Q: What does DFT-r2SCAN give for SrCrNiAs2 (I-4m2)?
A: The log moment slope with log volume is 1.07 and the hydrostatic bulk modulus is 66.7 GPa.

Q: What does DFT-r2SCAN give for Sc₂BiS (R3̄m)?
A: The interband ε2 (0.5 eV) is 12, the interband ε2 (0.75 eV) is 18, the interband ε2 (1 eV) is 13, the interband ε2 (1.25 eV) is 10, the interband ε2 (1.5 eV) is 13 and the interband ε2 (2 eV) is 16.

Q: What does r²SCAN+rVV10 give for SrCa₂Se₃ (P3̄m1)?
A: The nearest neighbours (Ca–Se) is 2.97 Å and the nearest neighbours (Sr–Se) is 3.08 Å.

Task: estimate the DFT-r2SCAN result for Ba₂Rh₅Si₄ (Fmmm).
Answer: states at the Fermi level 0.55 per eV per atom

Q: What does r²SCAN+rVV10 give for TaNi₂Te₂Se (P2₁/m)?
A: The nearest neighbours (Ni–Se) is 2.38 Å, the nearest neighbours (Ni–Te) is 2.51 Å and the nearest neighbours (Ta–Se) is 2.58 Å.

Q: What does DFT-r2SCAN give for SmPdCd (P6̄2m) (remark: 4f levels left out)?
A: The computed band gap is 0.0 eV.

Task: estimate the DFT-r2SCAN result for Cr₃Pt (Pm3̄n).
Answer: shear modulus 93.8 GPa, Young's modulus 224 GPa, Poisson ratio 0.20, density 10.4 g/cm³, hydrostatic bulk modulus 123 GPa and universal anisotropy index 0.21

Q: What does r²SCAN+rVV10 shifted to the HSE06 gap give for TlH₂SCl (Pmma)?
A: The refractive index at 589 nm (along a) is 2.01, the refractive index at 589 nm (along b) is 2.01 and the refractive index at 589 nm (along c) is 1.96.